We ran HSE06 on a slab cut parallel to the (110) plane of Al4 Co1 Ir5 (t ≈ 8 Å, outermost Co atoms replaced with Cu) (remark: doubtful: the cells may be in different spin or electronic states, so their differences needn't come from the stated change) and found that its spin polarization near the Fermi level is 23.11 %.